Compound; Space group; Case; Theory; Calculated band gap [eV]
TaWMo3S10 (tantalum tungsten molybdenum sulfide); Cm, #8; two-dimensional (2D) nanosheet, 2 layers; rVV10; 0.00
intermetallic TiTa; P4/nmm, #129; (001)-oriented surface, 6.4 Å film; PBEsol; 0.00
Cs2KMoBr6 (cesium potassium molybdenum bromide); Fm-3m, #225; -; optPBE-vdW; 1.50
ordered Ba0.5Sr2.5SnTe4; Amm2, #38; -; HSE06; 1.36
Sr2ScBiO6 (strontium scandium bismuth oxide); P2_1/c, #14; (010)-oriented surface, 11.6 Å film; HSE06; 2.78
Ce2Pd2Cd; -; (100) film, about 12 Å thick; PBEsol; 0.00
CdGa2HfO6; P-3m1; -; HSE06; 2.76
Fe3Al2B2 (iron aluminum boride); Cmmm, #65; (110)-oriented surface, 8.5 Å film; optB88-vdW; 0.00